{"compound": "tetragonal Mg2NiP2", "space_group": "I4/mmm", "method": "r2SCAN+rVV10", "net magnetic moment μ [μB/atom]": 0.00}
{"compound": "cubic CaCu3Tc4O12", "space_group": "Im-3", "method": "r2SCAN+U+rVV10", "average volume per atom [Å³/atom]": 10.4}
{"compound": "tetragonal YCu3Ge2", "space_group": "P4/nmm", "method": "DFT-r2SCAN", "average volume per atom [Å³/atom]": 15.8}
{"compound": "monoclinic MoSbP", "space_group": "C2/m", "method": "r2SCAN+rVV10", "average volume per atom [Å³/atom]": 18.5}
{"compound": "trigonal Li3AlS2", "space_group": "P-3m1", "method": "DFT-r2SCAN", "E_form [eV atom⁻¹]": -0.85}
{"compound": "tetragonal Fe2PdAg", "space_group": "P4/nmm", "method": "DFT-r2SCAN", "remark": "the magnetic order is undecided", "site magnetic moment (max.) [μB]": 3.16, "magnetization [T]": 0.00, "absolute value of the spin polarization at E_F [%]": 0.00, "energy gain of the FM state over the most stable alternative spin configuration [meV per magnetic atom]": -3}
{"compound": "Sr3RuIO9", "space_group": "R-3", "method": "DFT-r2SCAN", "remark": "the magnetic order is undecided", "site magnetic moment (max.) [μB]": 1.39, "magnetization [T]": 0.00}
{"compound": "orthorhombic Pd9Pb", "space_group": "Cmmm", "method": "DFT-r2SCAN", "calculated density [g/cm3]": 12.33, "energy relative to competing phases [meV/atom]": 18, "cohesive energy [eV atom⁻¹]": 4.08, "electronic DOS g(E_F) [per eV per atom]": 1.09}